First-principles data

RbVBr3 [P63/mmc], (10-10) surface, 12.7 Å film / GGA-PBEsol / surface formation energy 0.1 J m⁻²